[LC-ωPBE-D3(BJ)/SMD//B3LYP-D4] reaction of aqueous OH⁻ with SiH(SiH3)2-Br (a cluster model of Si after halogen etching) that breaks the Si-Br bond, 3 more waters included explicitly, 1 mol dm⁻³ etchant, proceeds directly with no adduct (remark: this method missed its lab check): ΔG(separated reactants → reactant complex) at 25 °C = 31.1 kJ/mol, G(product complex) − G(separated reactants) at 25 °C = -86.0 kJ/mol
[PBE0-D3(BJ)/SMD//B3LYP-D4] aqueous cleavage of the Si-N bond of Si(NH2)3-N(SiH3)2 (a cluster model of silicon nitride) by acetic acid, with 3 extra explicit water molecules and 1 M etchant, via an associative route (remark: this method missed its lab check): ΔG(separated reactants → reactant complex) at 25 °C = -5.6 kJ/mol, G(TS1) − G(separated reactants) for Si–O formation at 25 °C = 42.0 kJ/mol, relative Gibbs energy of intermediate 1 (adduct, 25 °C, separated reactants = 0) = 3.4 kJ/mol, ΔG(TS2, 3 H transfers) vs. separated reactants at 25 °C = 38.8 kJ/mol, relative Gibbs energy of the adduct INT2 (25 °C, separated reactants as zero) = -48.9 kJ/mol, ΔG(TS3, Si–O formation) vs. separated reactants at 25 °C = 6.0 kJ/mol
[PBE0-D3(BJ)/SMD//B3LYP-D4] the aqueous cleavage of the Al-O bond of [Al(OH)3-OSi(OH)3]⁻ (a cluster model of a silicate of Al) by HF with H3O⁺, 3 further explicit waters, etchant at 1 mol/L, its parts already together, a path on which the metal first binds the new group (remark: this method missed its lab check; includes the metal's uptake of water; the metal may hold too few waters; forms with a further bridge, which can be much lower, were left out): ΔG(separated reactants → reactant complex) at 25 °C = -50.1 kJ/mol, G(TS1) − G(separated reactants) for Al–F formation at 25 °C = -15.0 kJ/mol, free-energy difference at 25 °C (first intermediate, with the bond intact and a non-water entering group attached to the metal, minus separated reactants) = -82.3 kJ/mol, G_rel of intermediate 2 after coordination of a new non-water ligand to the metal and before bond cleavage (25 °C, reference: separated reactants) = -47.2 kJ/mol, ΔG‡ for Al-O bond cleavage via TS3 measured from the separated reactants at 25 °C = -33.9 kJ/mol, G(product complex) − G(separated reactants) at 25 °C = -66.6 kJ/mol
[PBE0-D3(BJ)/SMD//B3LYP-D4] breaking of the Si-O bond in SiF3-OB(OH)3⁻ (a model cluster for borosilicate glass) by OH⁻ in aqueous solution, with 3 extra explicit water molecules and 1 M etchant, via an associative route (remark: this method missed its lab check; continuum solvation is poor at so high a charge): ΔG(separated reactants → reactant complex) at 25 °C = 34.4 kJ/mol, Gibbs energy of activation for TS1 measured from the separated reactants (Si-O formation and H transfer, 25 °C) = 49.7 kJ/mol, relative Gibbs energy of intermediate 1 (adduct, 25 °C, separated reactants = 0) = -34.7 kJ/mol, Gibbs free energy change ΔG on going from the separated reactants to the second TS (Si–O bond formation) at 25 °C = 15.7 kJ/mol, relative Gibbs energy of the adduct INT2 (25 °C, separated reactants as zero) = 6.8 kJ/mol, TS3 Gibbs energy vs. free reactants (2 H transfers, 25 °C) = 26.1 kJ/mol
[ωB97M-V/SMD//B3LYP-D4] the aqueous cleavage of the Si-H bond of Si(AsH2)(SiH3)(OH)-H (a cluster model of silicon with arsenic) by HF, 3 further explicit waters, etchant at 1 mol/L, associative path (remark: this method missed its lab check): ΔG(separated reactants → reactant complex) at 25 °C = 19.9 kJ/mol, Gibbs energy of activation for TS1 measured from the separated reactants (Si-F formation and H transfer, 25 °C) = 57.4 kJ/mol, ΔG_IM relative to the sum of the isolated reactants (adduct intermediate, T = 25 °C) = 47.9 kJ/mol, free energy of the second transition state (Si–H bond breaking and hydrogen transfer) with respect to the isolated reactants at 25 °C = 67.0 kJ/mol, G(product complex) − G(separated reactants) at 25 °C = -71.9 kJ/mol
[ωB97M-V/C-PCM//B3LYP-D4] aqueous Si–N bond cleavage in Si(NH2)2(OH)-NHSiH3 (Si3N4 cluster model) by H2O with the assistance of NH3, with 3 extra explicit water molecules and 1 M etchant, via an associative route (remark: this method missed its lab check): ΔG(separated reactants → reactant complex) at 25 °C = 40.8 kJ/mol, Gibbs energy of activation for TS1 measured from the separated reactants (Si-O formation and H transfer, 25 °C) = 69.3 kJ/mol, relative Gibbs energy of intermediate 1 (adduct, 25 °C, separated reactants = 0) = 60.4 kJ/mol, relative Gibbs energy of the adduct INT2 (25 °C, separated reactants as zero) = 8.6 kJ/mol, G(TS3, H transfer) − G(isolated reactants) at 25 °C = 48.9 kJ/mol, relative Gibbs energy of intermediate 3 (adduct, 25 °C, separated reactants = 0) = 51.1 kJ/mol
[LC-ωPBE-D3(BJ)/SMD//B3LYP-D4] oxidation of the Si–Ge bond in the SiGe cluster model Si(GeH3)2(OH)-GeH3 by HO2⁻ in water, with 3 extra water molecules treated explicitly, 1 mol L⁻¹ etchant, oxidation via a multistep mechanism (remark: this method missed its lab check): ΔG(separated reactants → reactant complex) at 25 °C = -15.0 kJ/mol, G(TS1) − G(separated reactants) for Si–O formation at 25 °C = 29.0 kJ/mol, ΔG_IM relative to the sum of the isolated reactants (adduct intermediate, T = 25 °C) = 17.5 kJ/mol, Gibbs free energy of TS2 (Ge–O bond formation, Si–Ge and O–O bond cleavage, H transfer) relative to the separated reactants at 25 °C = 42.5 kJ/mol, G(product complex) − G(separated reactants) at 25 °C = -440.8 kJ/mol
[ωB97M-V/C-PCM//B3LYP-D4] aqueous cleavage of the Ge-O bond of Ge(OH)3-OSiH3 (a cluster model of SiGe's oxide) by water (helped by NH3), with 3 extra explicit water molecules and 1 M etchant, via an associative route (remark: this method missed its lab check): ΔG(separated reactants → reactant complex) at 25 °C = 26.8 kJ/mol, Gibbs energy of activation for TS1 measured from the separated reactants (Ge-O formation and H transfer, 25 °C) = 34.7 kJ/mol, ΔG_IM relative to the sum of the isolated reactants (adduct intermediate, T = 25 °C) = 8.5 kJ/mol, ΔG‡(TS2) with respect to the separated reactants for Ge–O bond scission at 25 °C = 42.5 kJ/mol, G(product complex) − G(separated reactants) at 25 °C = 23.5 kJ/mol
[ωB97M-V/C-PCM//B3LYP-D4] Ge–H bond oxidation in GeH(GeH3)2-H (Ge cluster model) by aqueous ClO⁻, single-step oxidation in 1 M etchant, 3 extra water molecules treated explicitly (remark: this method missed its lab check): ΔG(separated reactants → reactant complex) at 25 °C = 43.1 kJ/mol, Gibbs energy of the transition state relative to the separated reactants (Ge-O forms, H-O forms, Ge-H breaks and O-Cl breaks, 25 °C) = 136.4 kJ/mol, G(product complex) − G(separated reactants) at 25 °C = -313.1 kJ/mol
[PBE0-D3(BJ)/SMD//B3LYP-D4] silicon nitride wet-etch step in which H2O cleaves the Si-N bond of the model cluster Si(NHSiH3)2F-NHSiH3 in aqueous solution, extra explicit H2O: 3, medium: pure water, mechanism: associative (remark: this method missed its lab check): ΔG(separated reactants → reactant complex) at 25 °C = 20.1 kJ/mol, G(TS1) − G(separated reactants) for Si–O formation at 25 °C = 45.1 kJ/mol, relative Gibbs energy of intermediate 1 (adduct, 25 °C, separated reactants = 0) = 36.5 kJ/mol, ΔG(TS2, 3 H transfers) vs. separated reactants at 25 °C = 64.3 kJ/mol, relative Gibbs energy of the adduct INT2 (25 °C, separated reactants as zero) = 15.1 kJ/mol, ΔG‡ for Si-N bond cleavage via TS3 measured from the separated reactants at 25 °C = 17.9 kJ/mol
[ωB97M-V/C-PCM//B3LYP-D4] the aqueous cleavage of the Si-N bond of Si(OH)3-N(SiH3)2 (a cluster model of silicon nitride) by HO2⁻ (keeping its O-O bond), 3 further explicit waters, etchant at 1 mol/L, associative path (remark: this method missed its lab check): ΔG(separated reactants → reactant complex) at 25 °C = -19.3 kJ/mol, G(TS1) − G(separated reactants) for Si–O formation at 25 °C = 18.4 kJ/mol, relative Gibbs energy of intermediate 1 (adduct, 25 °C, separated reactants = 0) = 2.4 kJ/mol, relative Gibbs energy of the adduct INT2 (25 °C, separated reactants as zero) = 49.7 kJ/mol, G(product complex) − G(separated reactants) at 25 °C = -26.2 kJ/mol
[LC-ωPBE-D3(BJ)/SMD//B3LYP-D4] cleavage of the Ge–H bond in the Ge(SiH3)F2–H cluster model of SiGe by HF2⁻ in aqueous solution, with 3 extra explicit water molecules and 1 M etchant, via an associative route (remark: this method missed its lab check): ΔG(separated reactants → reactant complex) at 25 °C = 17.2 kJ/mol, relative Gibbs energy of intermediate 1 (adduct, 25 °C, separated reactants = 0) = 15.2 kJ/mol, relative Gibbs energy of the adduct INT2 (25 °C, separated reactants as zero) = 64.2 kJ/mol, Gibbs energy of the third transition state relative to the separated reactants (Ge-H breaks and H transfer, 25 °C) = 115.3 kJ/mol, G(product complex) − G(separated reactants) at 25 °C = -17.1 kJ/mol